Co₇Ge₄ [Cm, No. 8] | r2SCAN meta-GGA | max. atomic moment 1.54 μ_B | magnetisation μ_0M 0.00 T | unsigned degree of spin polarisation at E_F 0.00 %
La₄Sc₄PS₁₀Cl [P1, No. 1] | r2SCAN meta-GGA | shear modulus of elasticity 36 GPa | E-modulus 93 GPa